Li in an interstitial position in alpha-diarsenic tritelluride [C2/m, #12] (chemical potentials referenced to the elemental phases) was studied in rev-vdW-DF2 with HSE06 band edges (remark: a lower state may be missing; not checked against measurements), where its formation energy with Fermi level in mid gap equals -1.14 eV and its most stable charge with Fermi level in mid gap equals 1 e.

SrPd2Bi2 [P4/nmm] (r2SCAN structure) was studied in PBEsol + Boltzmann transport with a constant mean free path (remark: the same calculation in r2SCAN missed its lab check; without dispersion, so weakly bound layers or chains may lie too far apart; a component's sign depends on the scattering that is assumed; so anisotropic that a polycrystal's value can lie far from the mean), where its ordinary weak-field Hall coefficient at 295 K (negative if electron-like) (field along a) equals 3.67 ×10⁻¹⁰ m³/C, its ordinary weak-field Hall coefficient at 295 K (negative if electron-like) (field along c) equals 1.57 ×10⁻¹⁰ m³/C and its ordinary weak-field Hall coefficient at 295 K (negative if electron-like) (averaged over directions) equals 2.98 ×10⁻¹⁰ m³/C.

An ordered monolayer of the phosphonic acid C18H39O3P (R-PO(OH)2 → RPO3H* + H*, R = octadecyl, H* on a surface anion) on Al2O3(0001) (α phase, clean surface) (5.11 molecules/nm², 1 per cell) was studied in rev-vdW-DF2 (remark: not checked against measurements; protons moved, so the layer isn't quite the equation's product; includes a rearrangement of the surface), where its reaction energy per molecule (from the uncoated surface and the gas, negative if favourable) equals -4.73 eV and its reaction energy per area (from the uncoated surface and the gas, negative if favourable) equals -24.2 eV/nm².

Within r²SCAN+rVV10, perovskite BaTiO3 containing 1 Ba vacancy and 2 interstitial H per 8 formula units (lowest-energy config. found, stress = 0, SG P1, pseudocubic a ≤ b ≤ c) (remark: not checked against measurements) is found to have a lattice constant a of 3.954 Å, a lattice constant b of 4.024 Å, a lattice constant c of 4.042 Å, a volume per formula unit of 64.31 Å³, a mean bond angle at the anions that join octahedra of 171.4 degrees and a largest deviation of a cell angle from 90° of 0.2 degrees.

A surface O atom (bonded to H and 2 Hf; 0.1 Å above the adsorbate-free surface's top heavy atom) beside reacted HCl (split into Cl (on Hf) and H (on O)) on bare m-HfO2(-111) surface (areal coverage of 0.76 per square nanometer) was studied in r²SCAN ΔSCF on r²SCAN+rVV10 geometries (remark: its lab check passed, but had no case like this; other products may be lower), where its core-level O 1s binding energy (from the vacuum level of the adsorbate-free surface, calibrated to one measured line) equals 537.07 eV, its core-level O 1s binding-energy shift (relative to the substrate's own line) equals 1.58 eV, its initial-state part of the O 1s shift (relative to the substrate's own line) equals 0.46 eV and its final-state (screening) part of the O 1s shift (relative to the substrate's own line) equals 1.12 eV.

Within rev-vdW-DF2, SiH4(ads) → SiH3(ads) + H(ads) on acetylacetonate-covered Ru(0001) (2.5 ligands/nm²) (1.59 nm² cell, acac: acetylacetonate) is found to have a Si-H distance in the transition state (breaking bond) of 2.19 Å, a magnitude of the transition state's imaginary frequency (rigid slab) of 241 cm-1 and a net Bader charge on the adsorbate in the transition state of 0.18 e.

dissociation of adsorbed SiICH3 into SiCH3* and I* on Si-terminated Mo3Si(110) was studied in optB88-vdW//rev-vdW-DF2 (remark: not checked against measurements), where its reaction energy (each species adsorbed separately) equals -0.12 eV.

a 0°-aligned WS2/WS2 bilayer with both layers on AbA sites (compressive normal stress of 1 GPa across the layers, letters run bottom to top, capital letters denote anions) was studied in HSE06-D3(BJ) on r²SCAN+rVV10 geometries (remark: not checked against measurements; sensitive to the layer spacing, which this method didn't relax), where its energy (enthalpy) relative to AbA BcB stacking equals 152.90 meV per unit cell.

Within ωB97M-V//ωB97X-D3(BJ), the reaction BF(OH)(g) → B(OH)(g) + F(g) (remark: not checked against measurements) is found to have a bond dissociation energy at 0 K of 4.95 eV.

Within HSE06 ΔSCF, a Si atom (bonded to 1 P at 2.29 Å and 3 Si at 2.34 to 2.40 Å; bonded to the added P; 1.8 Å into the Si from the interface) at a Si dangling bond (backed by three Si) with P in place of the Si (charge 0; 0.5 Å into the Si from the interface) in a stack of HfO2 on Si(001) (remark: atoms' shifts narrowly missed their lab check; one small model of the interface; the frozen core made Si's shifts 12% too large in test molecules) is found to have a core-level Si 2p binding-energy shift (relative to the mean line inside the Si without the defect) of 0.44 eV.

A N dopant on an O site in rutile tin(IV) oxide (charge state -1) was studied in r2SCAN (remark: such values missed their lab check), where its initial-state O 1s binding-energy shift from the perfect crystal (one atom 2.7 Å from the defect's centre) equals -0.73 eV, its initial-state O 1s binding-energy shift from the perfect crystal (mean over 8 atoms 3.0 Å from the defect's centre) equals -0.47 eV, its initial-state O 1s binding-energy shift from the perfect crystal (mean over 2 atoms 3.2 Å from the defect's centre) equals -0.41 eV and its initial-state O 1s binding-energy shift from the perfect crystal (one atom 3.4 Å from the defect's centre) equals -0.27 eV.

The etch step *Ga + *OH + HF(g) + HF(g) → *Ga-F + HF(g) + H2O(g) (HF turning OH into H2O, with a second HF as the proton's relay) on GaAs(110), with one OH on each top Ga and one H on each top As (1.35 nm² cell) was studied in r²SCAN+rVV10 (remark: the surface is metastable, as it has a lower form), where its length of the new Ga-F bond in the product equals 1.79 Å.

the gas-phase dissociation ZnH(NHtBu) → ZnH + NHtBu was studied in PBE0-D3(BJ)//ωB97X-D3(BJ) (remark: not checked against measurements), where its bond dissociation energy at 0 K equals 3.20 eV.

the ionization equilibrium [Ti(C2H3O2)(OH)3(H2O)] + H2O ⇌ H⁺ + [TiO(C2H3O2)(OH)2(H2O)2]⁻ in water (ligand, in any protonation state: acetate) was studied in ωB97M-V/SMD//B3LYP-D4 with 12 explicit outer waters plus a DLPNO-CCSD(T) correction found without them (remark: the same calculation in ωB97M-V/SMD missed its lab check; the method's mean absolute error on like measurements is 1.9 log units), where its pKa at 25 °C equals 2.7.

a wurtzite ZnO (0001) slab model (space group P63mc, 2 cation layers, no substrate) (2×2 cell, with 1 × (O²⁻ added on the positive face and O²⁻ taken off on the negative face) per 36 Å² cell, faces named by its polarization as cut) was studied in LDA on r²SCAN+rVV10 geometries (remark: not checked against measurements; the film left that phase as it relaxed, and what it became depends on the search; the phase may yet survive in DFT; rough, as the bare film leaves this phase), where its energy change from the bare film (per pair of charges put on the faces, negative if favorable) equals 0.106 eV.

Within B3LYP-D4/C-PCM, the third transition state in the aqueous cleavage of the Si-O bond of Si(OSi(OH)3)2(OH)-OSi(OH)3 (a cluster model of SiO2) by acid hydrolysis with H3O⁺ (3 further explicit waters, etchant at 1 mol/L, associative path; at this point: Si-O breaks and H transfer) is found to have a Si-O distance (bond to the leaving group) of 2.289 Å and a magnitude of the imaginary frequency of 118 cm-1.

Within r²SCAN+rVV10, the etch step (*N)2(*NH)Si(NH2) + FNO(g) → (*N)2(*NH)SiF + NH2(NO)(g) (FNO replacing NH2) on β-Si3N4(0001) with 6.0 NH2 and 6.0 NH per nm² (1.50 nm² cell) is found to have a length of the new Si-F bond in the product of 1.61 Å.

Within rev-vdW-DF2, HCHO_ad → HCO_ad + H_ad on the (010) facet of ScSi terminated by both Sc and Si (axis lengths c < a < b) (remark: not checked against measurements; the program warned about an electronic state) is found to have a reaction energy (each species adsorbed separately) of 0.08 eV.

W(N(CH3)2) adsorbed on Si-terminated tetragonal WSi2(112) was studied in optB88-vdW//rev-vdW-DF2 (remark: the same calculation in rev-vdW-DF2 missed its lab check), where its formation energy (against W(s), CH4(g), NH3(g) and H2(g)) equals 1.32 eV.

WF6 on θ-TaN(0001), clean Ta-terminated slab (coverage 1.12 per nm², reacted: split into WF4 (on Ta) and 2 × F (on Ta), 2 W-F bonds opened) was studied in r²SCAN+rVV10 (remark: this method missed its lab check; the surface is metastable, as it has a lower form; other products may be lower), where its reactive adsorption energy from the gas (negative if exothermic) equals -6.81 eV.

the reaction cyclo[CCCH2CHCHCCHCH]* → cyclo[CCCH2CHCCCHCH]* + H* on Al/Ir-terminated IrAl(110) was studied in optB88-vdW//rev-vdW-DF2 (remark: the same calculation in rev-vdW-DF2 missed its lab check), where its activation barrier from the adsorbed reactant equals 1.12 eV.

Within PBE0-D3(BJ)//ωB97X-D3(BJ), gaseous CF3CF=CHF (name: (Z)-1,2,3,3,3-pentafluoropropene) (remark: not checked against measurements; the ion is twisted about the double bond; the ion is at best metastable) is found to have an anion vertical detachment energy of 1.61 eV.

Within r²SCAN+rVV10, the removal of one surface atom as NH3(g) on AlN (10-10) surface, bare before adsorption, with 8.6 × 10¹⁴ H atoms/cm² adsorbed (simulation cell with a 0.93 nm² cross-section parallel to the surface) (remark: not checked against measurements; an upper bound) is found to have a removal energy (at the easiest site found, with any ligands taken from the surface) of 6.09 eV.

Within PBEsol, the exchange of a solute W atom with a neighboring Ir vacancy in Ir (iridium) [Fm-3m, #225] (jump vector (0, 0.5, 0.5) in fractional coordinates, jump length 2.72 Å) (remark: not checked against measurements) is found to have an energy barrier of 3.16 eV.